According to r2SCAN+rVV10, ScGe3As5 (P21/m) has a magnetic moment of 0.00 μ_B/atom.
At the hybrid DFT (HSE06) level, Zr₂AlN MAX phase shows a magnetic moment of 0.00 μ_B/atom.
At the DFT (r2SCAN) level, Cd₂AuGaS₄ (I-42m) shows a magnetic moment of 0.00 μ_B/atom.
According to r2SCAN+rVV10, AlSnAsO4 (P21/c) has a magnetic moment of 0.00 μ_B/atom.
At the DFT (r2SCAN) level, Pt₃AlO₂ (P-3m1) (remark: the magnetic order is undecided) shows a magnetic moment of 0.07 μ_B/atom.
According to DFT (r2SCAN), MgZn3S4 (R-3) has a magnetic moment of 0.00 μ_B/atom.
According to DFT (r2SCAN), LaCu₅Si (C2/m) has a magnetic moment of 0.00 μ_B/atom.
At the DFT (r2SCAN) level, SrRu₂S₅ (I4/mcm) shows a magnetic moment of 0.00 μ_B/atom.
At the DFT (r2SCAN) level, TiCrSi₂ (Cmmm) shows a magnetic moment of 0.00 μ_B/atom.
At the DFT (r2SCAN) level, Mg₃Au₂Al₅ (Cm) shows a magnetic moment of 0.00 μ_B/atom.
At the DFT (r2SCAN) level, NaSc(CO₃)₂ (R-3) shows a magnetic moment of 0.00 μ_B/atom.
According to DFT (r2SCAN), TaMo2C2 (P63/mmc) has a magnetic moment of 0.00 μ_B/atom.